First-principles data

Compound, Case, Method, Remark, Log10 of the rate constant of the reaction from the adsorbed state in s⁻¹ (250 °C)
amorphous HfO2 with 6.7 OH per nm², "reaction HfCl4 → HfCl4* (between the inhibitors) at a full inhibitor layer of pinacolborane (bound by HBpin + H* → BC6H12O2* + H2; 3.3 per nm²), less one molecule per cell,, 1.19 nm² cell, gas at 10 Pa", transition-state theory on optB88-vdW//r2SCAN+rVV10, "not checked against measurements; from a constrained structure, not a true saddle; one patch of a glass that a learned potential made; the top may be a constrained point on the way into the layer; with estimated vibrations", 11.1